compound & symmetry & system & theory & remark & result \\
\hline
polar orthorhombic (Pca21) Hf0.5Zr0.5O2 with Gd on 6.25% of the cation sites, Si on 3.12% of the cation sites and compensating vacancies on 1.56% of the O sites & - & stress-free, one quasi-random Zr15Hf14Gd2SiO63 cell, lowest unconstrained path found for polarization reversal in 32 formula units & DFT (PBEsol) & not checked against measurements & polarization reversal barrier 22.7 meV per formula unit \\
bare Co(0001) & - & surface Co atom (bonded to 2 H and 9 Co; 0.1 Å above the adsorbate-free surface's top heavy atom; one of 2 alike) beside reacted H2 (split into 2 × H (on Co)), coverage 1.19 per nm² & PBEsol ΔSCF on r²SCAN+rVV10 geometries & other products may be lower; about the mean of a spin-split line & ΔBE(Co 2p3/2) vs. the substrate peak -0.18 eV \\
solution-phase reaction H2O + Al(OH)2(SbH2)(H2O) → Al(OH)3(H2O) + SbH3 (solvent: water) & - & undissociated solutes at 1 mol L⁻¹ in pure water, no explicit solvent molecules & LC-ωPBE-D3(BJ)/SMD//B3LYP-D4 & checked against only a few measurements & Gibbs free energy of reaction at 25 °C -78.2 kJ/mol \\
the gas-phase dissociative ionization e⁻ + GeH2(NCMe) → GeH2 + MeCN⁺ + 2 e⁻ & - & NCMe: acetonitrile & B2GP-PLYP-D3(BJ)//ωB97X-D3(BJ) & not checked against measurements & thermodynamic threshold (T = 0 K) 12.77 eV \\
ZrO2 (polar orthorhombic, No. 29) doped with Lu and Ta on 12.5% and 12.5% of the cation sites respectively & - & 0 GPa, Zr24Lu4Ta4O64 quasirandom supercell, single configuration & r2SCAN meta-GGA & not checked against measurements & Hill average of the bulk modulus, KH 191 GPa; Hill shear modulus, GH 102 GPa \\
α-cristobalite SiO2(101) with 4.9 single silanols per nm² & - & band of the Si-O stretch of OH bonded to Si (mixed with the motion of the slab's own bonds; bend of OH bonded to Si; the higher in wavenumber of 2 such; one mode per cell) at the reacting site after the step O-H* + SiPh(OMe)3 → O-SiPh(OMe)2* + MeOH, 1.6 nm² cell & rev-vdW-DF2 & not checked against measurements; the product may have lower forms & per-cell infrared absorption intensity for light polarized normal to the surface 9.0 km/mol \\
bare (100) face of W & - & one impact of a neutral 8 eV He atom, normally incident, aimed 1.65 Å from one top-layer W atom and 1.80 Å from another, substrate temperature 0 K, depths relative to the highest substrate atom, negative above it & r²SCAN molecular dynamics & one trajectory, not a mean & projectile depth d(t = 22.4 fs) 0.18 Å; projectile depth d(t = 28.7 fs) -0.31 Å; projectile depth d(t = 33 fs) -0.89 Å; projectile depth d(t = 36.7 fs) -1.48 Å; projectile depth d(t = 43.8 fs) -2.64 Å; projectile depth d(t = 47.3 fs) -3.23 Å \\
an extra Zr atom in amorphous Ta4N5 & - & relaxed from the largest voids, mean over sites & r2SCAN meta-GGA & this method missed its lab check; a learned potential made the glass; other atoms move most in some hops; the glass settled further at some sites; some hops end in hardly any well; single hops understate the barrier to diffusion & Em of the easiest single hop 2.00 eV; insertion energy at the transition state of the easiest hop, with respect to bulk Zr 0.76 eV \\
clean AlN(10-10) surface with an adsorbed Ir_2 cluster & - & energetically preferred 3D or upright adsorption geometry & r²SCAN+rVV10 & - & r_min(Ir-Ir) within the cluster 2.27 Å; nearest-neighbour distance to surface N 2.22 Å; sum of the Bader charges of the cluster atoms -0.54 e; Hirshfeld net spin population N↑ − N↓ of the cluster 2.0 μB; metal–support adhesion energy of the whole cluster, with the free cluster held in its adsorbed shape (positive if bound) 4.07 eV \\
zinc-blende gallium(III) arsenide & - & Ga_As, charge -1, spin 1/2, about C3v symmetry, nucleus: Ga with 4 Ga at 2.38 to 2.55 Å, part of the defect and with the most spin & DD-PBE0 on HSE06 geometries & - & net spin within the atom's Voronoi cell 0.209 electrons \\
the reaction SiCl2* → SiCl* + Cl* on Mo(321) & - & - & harmonic transition-state theory on optB88-vdW//rev-vdW-DF2 & the same calculation in rev-vdW-DF2 missed its lab check on barriers; no saddle, as the path falls straight to the products; a reactant or product has no intact minimum; further bonds break past the saddle & base-10 logarithm of the per-site reverse rate constant in s⁻¹ at 300 °C and unit coverages 2.5 \\
amorphous Al2O3 with 7.2 OH per 100 Å² of surface & - & reaction O-H* + MoCl5 → O-MoCl4* + HCl at a full inhibitor layer of (dimethylamino)trimethylsilane (bound by SiMe3(NMe2) + H* → SiC3H9* + C2H7N; 2.7 per nm²), 1.11 nm² periodic slab, gas held at 10 Pa & transition-state theory on optB88-vdW//r²SCAN+rVV10 & not checked against measurements; one patch of a glass that a learned potential made; the slab has a lower form; with estimated vibrations & log10(r_net / s⁻¹) per site at 250 °C, competing reactions neglected -4.3; log10(r_net / s⁻¹) per site at 400 °C, competing reactions neglected -3.6; log10(r_net / s⁻¹) per site at 550 °C, competing reactions neglected -3.1 \\
clean, 2×1-reconstructed (001) face of silicon & - & band of the rock of AsH2 bonded to Ge (one mode per cell) at the reacting site after the step AsH3(g) → AsH2* + H* (at neighbouring atoms of two dimers in one row (bare Ge and bare Ge)), lateral cell size 2.4 nm² & rev-vdW-DF2 & the product may have lower forms & band position (harmonic approximation) 590 cm⁻¹ \\
amorphous WO3 with an OH density of 4.1 nm⁻², as a model of native W oxide & - & MoO2Cl2 adsorbed on a full inhibitor layer of bis(dimethylamino)dimethylsilane (bound by SiMe2(NMe2)2 + 2 H* → SiC4H13N* + C2H7N; 2.0 per nm²), less one molecule per cell,, lateral cell area: 1.46 nm² & transition-state theory on rev-vdW-DF2//r²SCAN+rVV10 & not checked against measurements; one patch of a glass that a learned potential made; with estimated vibrations & molecular desorption activation energy from the local Arrhenius slope at 400 °C 1.10 eV; log10[k_des,mol (s⁻¹)] at 250 °C 7.2; log10[k_des,mol (s⁻¹)] at 400 °C 9.6; log10[k_des,mol (s⁻¹)] at 550 °C 11.1 \\
amorphous In-Zn oxide (In:Zn = 1:5) & - & In atom (bonded to 6 O; 3.77 Å from the defect) at an O vacancy (charge 0; the missing O was bonded to 1 In and 3 Zn; nearest metals Zn at 1.7 Å, Zn at 1.8 Å, Zn at 2.1 Å, In at 2.2 Å and Zn at 2.9 Å) & r2SCAN meta-GGA & such values missed their lab check, which had only other elements; a learned potential made the glass; it may ionize in a larger cell; the sign means little, as η is near 1 & indium-115 quadrupolar coupling C_Q 201 MHz; EFG asymmetry parameter η 0.99 \\
low-density amorphous structure of InGaZnO4 at 5.24 grams per cubic centimetre & - & In atom (with a share of the trapped electrons; neighbours O at 2.08, 2.30, 2.40 and 2.42 Å; nearest metal Zn at 2.78 Å; 4.0 Å from the defect) at interstitial H (charge -1; as a hydroxyl; nearest metals Ga at 2.4 Å, Zn at 2.5 Å, Ga at 2.6 Å, Zn at 2.6 Å and Zn at 3.0 Å) & LAK ΔSCF on r²SCAN geometries & not checked against measurements; a learned potential made the glass; metals trap two of the electrons, and in HSE06 such forms are almost never as stable as charge +1; includes a lasting rearrangement of the glass; without the cell's charged background, about 0.2 eV higher per unit of positive charge & In 3d binding energy relative to the average for indium in the defect-free film -0.06 eV \\
freestanding 2H-phase MoTe2 monolayer with two neighboring Te vacancies in the same Te plane & - & - & rev-vdW-DF2 & - & ground-state charge for electron chemical potential at midgap 0.00 e \\
clean NiSi(010) surface (indexed in Pnma with b as the shortest axis) & - & O atom (bonded to 2 Si and Ni of the surface) of reacted O3 (split into O (on Si) and 2 × O (on Ni and Si)), θ = 0.89 nm⁻² & PBEsol ΔSCF on r²SCAN+rVV10 geometries & not checked against measurements; the thin slab distorts; the surface is metastable, as it has a lower form; other products may be lower & core-level O 1s binding-energy shift (relative to O bonded to 2 O in gaseous O3, after adding the adsorbate-free surface's work function) -11.32 eV \\
Gd-doped tetragonal (P42/nmc) Hf0.5Zr0.5O2 with Gd on 6.25% of cation sites and compensating vacancies on 1.56% of O sites & - & εxx = εyy = -1% referred to the polar phase's (001) plane, this phase's own lowest-energy orientation, one SQS realization, Hf15Zr15Gd2O63 & r²SCAN+rVV10 & not checked against measurements; the tetragonal cell is distorted, and is tetragonal only on average & mean high-frequency relative permittivity 4.85 \\
zinc-blende Si0.5Ge0.5 & - & V_Si–V_Ge center, ordered alloy phase, net charge +1, electron spin 1/2, defect symmetry ≈ Cs & HSE06 hybrid DFT & - & spin population summed over all Ge atoms 0.35 electrons; spin population summed over all Si atoms 0.65 electrons \\
β-Ga2O3 & C2/m & Al on Ga's site next to F on O's site, charge +1, on the Ga site with 6 O at 1.94 to 2.07 Å and the O site with 3 Ga at 1.84 to 1.94 Å & r2SCAN meta-GGA & - & Bader charge on a single O atom at 3.1 Å from the defect centre -1.29 e; O Bader charge averaged over 2 atoms located 3.2 Å from the center of the defect -1.30 e; Bader charge on a single Ga atom at 3.7 Å from the defect centre 2.00 e; Bader charge on a single O atom at 3.8 Å from the defect centre -1.28 e; Bader charge on a single Ga atom at 3.8 Å from the defect centre 2.00 e; Bader charge on a single O atom at 4.0 Å from the defect centre -1.30 e \\
single N2 molecule in an interstitial position in amorphous 2:1 Ga-Zn oxide & - & EF = EC, N2 gas reference, site bordering a void, molecular N2 for q = 0, one N without metal bonds, the other with N–Zn bond length 2.20 Å & HSE06 hybrid DFT & a learned potential made the glass; not checked against measurements; without dispersion; one site in one model & formation energy at charge 0 1.35 eV \\
B-tantala & - & H_i & r2SCAN meta-GGA & a lower state may be missing & unpaired electron count at charge +1 0.0; unpaired electron count at charge 0 1; unpaired electron count at charge -1 0.0 \\
surface reaction Ta(NH3)Br2(a) → Ta(NH2)Br2(a) + H(a) on the N termination of ε-TaN(10-11) & - & - & rev-vdW-DF2 & - & N-H bond length in the transition state (breaking bond) 1.52 Å; ν‡ (magnitude of the imaginary frequency, fixed slab) 684 cm⁻¹; net Bader charge of the adsorbate at the transition state 0.06 e; zero-point vibrational energy correction to the forward reaction barrier -0.17 eV \\
clean TiN(100) & - & reaction [C4H9S]* + W(CO)6 → [C4H9S]W(CO)5* + CO at a full inhibitor layer of butanethiol (bound by BuSH → C4H9S* + ½ H2; 5.6 per nm²), less one molecule per cell,, 1.78 nm² periodic slab, gas held at 10 Pa & transition-state theory on optB88-vdW//r²SCAN+rVV10 & not checked against measurements; a higher saddle may lie on the way; a structure isn't fully relaxed; an unconfirmed saddle; other bonds change too; the reference layer relaxed to a lower form; the separated products may be too high; with estimated vibrations & log10(r_net / s⁻¹) per site at 150 °C, competing reactions neglected -31.1; log10(r_net / s⁻¹) per site at 250 °C, competing reactions neglected -25.5; log10(r_net / s⁻¹) per site at 350 °C, competing reactions neglected -21.7 \\
an O vacancy in amorphous In-Zn oxide (In:Zn = 1:3) & - & 153-atom sample no. 5 & r2SCAN meta-GGA & a learned potential made the glass; not checked against measurements & percolation threshold energy for long-range hopping above the most stable site, charge state +2 1.07 eV \\
the gas-phase reaction BMe2(OMe) → BMe(OMe) + Me & - & - & ωB97M(2)//PBE0-D3(BJ) & not checked against measurements & bond-breaking enthalpy at 298 K 433.6 kJ/mol \\
isolated neutral Te–Au diatomic system & - & lowest state identified, spin-unrestricted SCF & scalar-relativistic r²SCAN & - & ⟨S²⟩(R = 0.9 Å) 0.75; ⟨S²⟩(R = 1 Å) 0.75; ⟨S²⟩(R = 1.1 Å) 0.75; ⟨S²⟩(R = 1.2 Å) 0.76; ⟨S²⟩(R = 1.3 Å) 0.75; ⟨S²⟩(R = 1.4 Å) 0.75 \\
isolated neutral B–Cs diatomic system & - & b = 0 trajectory on the lowest electronic state found, as a function of relative translational energy & scalar-relativistic r²SCAN & not checked against measurements & r_min(E = 3000 eV) 0.260 Å \\
eta-AuSn4 & Ccce & r2SCAN structure, axes c < a < b & HSE06 + Boltzmann transport with a constant relaxation time & the same calculation in r2SCAN missed its lab check on Hall coefficients for a constant mean free path & ordinary RH at 295 K (H ∥ a, low-field limit, negative if electron-like) 1.36 ×10⁻¹⁰ m³/C; weak-field ordinary Hall coefficient at 295 K with the magnetic field along the b axis -1.59 ×10⁻¹⁰ m³/C; ordinary weak-field Hall coefficient at 295 K with the field along the c axis (negative for electron-like carriers) -0.485 ×10⁻¹⁰ m³/C; directionally averaged low-field Hall coefficient R0 at T = 295 K -0.237 ×10⁻¹⁰ m³/C \\
HfO2 in the orthorhombic Pbcn structure with 9.38% Ce substitution on the cation sublattice & - & 0 GPa, Hf29Ce3O64 quasirandom supercell, single configuration & r2SCAN meta-GGA & - & pseudocubic lattice parameter, shortest axis 4.961 Å; intermediate pseudocubic lattice constant 5.248 Å; longest cell edge in the pseudocubic setting 5.732 Å \\
wurtzite GaN with Zn on 4.17% of the cation sites and Nb on 2.08% of the cation sites & - & stress-free, one quasi-random Ga45Zn2NbN48 cell, lowest unconstrained path found for polarization reversal in 48 formula units & HSE06 on r²SCAN+rVV10 geometries & not checked against measurements & polarization reversal barrier 106.6 meV per formula unit \\